Computed values

Crystal	Symmetry	Case	Theory	Result
MoWS₄	P6̄m2, hexagonal	carriers: electrons	HSE06	HSE06 electron effective mass along the lightest direction 0.45 mₑ; largest principal electron effective mass (HSE06) 0.52 mₑ; electron density-of-states effective mass (HSE06) 1.10 mₑ; assured electron density-of-states effective mass (HSE06) 1.09 mₑ; n-type Fermi surface complexity factor Nv*K* from HSE06 3.3; assured Fermi surface complexity factor for electrons from HSE06 3.3
LiSi₇S	P3̄m1, trigonal	carriers: electrons	a calculation of masses (PBEsol's bands fitted to HSE06's, without spin-orbit coupling)	HSE06 electron effective mass along the lightest direction 0.25 mₑ; largest principal electron effective mass (HSE06) 14.2 mₑ; electron density-of-states effective mass (HSE06) 2.07 mₑ; assured electron density-of-states effective mass (HSE06) 2.07 mₑ; n-type Fermi surface complexity factor Nv*K* from HSE06 13.5; assured Fermi surface complexity factor for electrons from HSE06 13.5
AgBa₂LiH₆	P4/mmm, tetragonal	carriers: electrons	a calculation of masses (PBEsol's bands fitted to HSE06's, without spin-orbit coupling)	HSE06 electron effective mass along the lightest direction 0.46 mₑ; largest principal electron effective mass (HSE06) 0.97 mₑ; electron density-of-states effective mass (HSE06) 1.21 mₑ; assured electron density-of-states effective mass (HSE06) 0.66 mₑ; n-type Fermi surface complexity factor Nv*K* from HSE06 3.2; assured Fermi surface complexity factor for electrons from HSE06 1.5
AlGaO₃	R3̄, rhombohedral	carriers: electrons	a calculation of masses (PBEsol's bands fitted to HSE06's, without spin-orbit coupling)	HSE06 electron effective mass along the lightest direction 0.34 mₑ; minimum vertical separation between the two lowest conduction bands near the CBM (HSE06) 2.93 eV
ThCa₂Sb₂I₂	R3̄m, rhombohedral	carriers: electrons	a calculation of masses (PBEsol's bands fitted to HSE06's, without spin-orbit coupling)	HSE06 electron effective mass along the lightest direction 0.32 mₑ; largest principal electron effective mass (HSE06) 1.98 mₑ; electron density-of-states effective mass (HSE06) 1.50 mₑ; assured electron density-of-states effective mass (HSE06) 1.50 mₑ; n-type Fermi surface complexity factor Nv*K* from HSE06 6.1; assured Fermi surface complexity factor for electrons from HSE06 6.1
Al₃MgTe₄I	P3m1, trigonal	carriers: electrons	a calculation of masses (PBEsol's bands fitted to HSE06's, with spin-orbit coupling)	HSE06 electron effective mass along the lightest direction 0.29 mₑ; largest principal electron effective mass (HSE06) 3.65 mₑ; electron density-of-states effective mass (HSE06) 2.07 mₑ; assured electron density-of-states effective mass (HSE06) 2.07 mₑ; n-type Fermi surface complexity factor Nv*K* from HSE06 10.9; assured Fermi surface complexity factor for electrons from HSE06 10.9
Pb2TeI2	R-3m	carriers: electrons	a calculation of masses (PBEsol's bands fitted to HSE06's, with spin-orbit coupling)	HSE06 electron effective mass along the lightest direction 0.13 mₑ; largest principal electron effective mass (HSE06) 2.04 mₑ; electron density-of-states effective mass (HSE06) 0.28 mₑ; assured electron density-of-states effective mass (HSE06) 0.28 mₑ; n-type Fermi surface complexity factor Nv*K* from HSE06 1.8; assured Fermi surface complexity factor for electrons from HSE06 1.8
defect chalcopyrite In₂CdTe₄	-	carriers: electrons	a calculation of masses (PBEsol's bands fitted to HSE06's, with spin-orbit coupling)	HSE06 electron effective mass along the lightest direction 0.13 mₑ; largest principal electron effective mass (HSE06) 0.18 mₑ; electron density-of-states effective mass (HSE06) 0.14 mₑ; assured electron density-of-states effective mass (HSE06) 0.14 mₑ; n-type Fermi surface complexity factor Nv*K* from HSE06 0.9; assured Fermi surface complexity factor for electrons from HSE06 0.9